Calculated properties

ZrTiV10 [C2/m, monoclinic] by PBEsol (remark: doubtful: the cell and its end members may not have kept one structure) → energy of mixing from TiV5 and ZrV5 in the Cmmm structure 4.151 meV/atom